Formula, Symmetry, Case, Functional, Atomic volume [A^3/atom]
AlNbO₄ (aluminum niobium oxide), I4₁md, -, HSE06 hybrid DFT, 10
CsAuAl₂Te₄ (cesium gold aluminum telluride), C2/c, -, r2SCAN meta-GGA, 40
Ba₄SrLa₃Zn₃TaO₁₅, P6₃mc, -, r2SCAN meta-GGA, 16
HoCuO₃ (holmium copper oxide), Cmc2₁, without spin polarization, r²SCAN+U, 12
Ca₂Mg₂(CN₂)N₂, R3̄m, -, HSE06 hybrid DFT, 14
Y-Sc compound YSc₃, Cmcm, -, DFT (PBEsol), 25
TlTiS₂ (thallium titanium sulfide), P6₃/mmc, -, r2SCAN meta-GGA, 21
Ti₅Be₂B₈ (titanium beryllium boride), Cmmm, -, r2SCAN meta-GGA, 9
BeSiSb₂, Pmma, -, r2SCAN meta-GGA, 24
Ba₂CeTiO₆ (barium cerium titanium oxide), Fm3̄m, -, DFT (PBEsol), 15
CuHgZnGaTe₄, I4̄, -, r2SCAN meta-GGA, 29
LiLuAl₄C₄ (lithium lutetium aluminum carbide), P3̄m1, -, r2SCAN meta-GGA, 12